crystal	space group	theory	density of states N(E) averaged over approximately EF ± 0.2 eV [states/eV per atom]	avg. Fermi velocity vF [10⁵ m/s]
CaScS2	R-3m	SCAN	0.416	5.220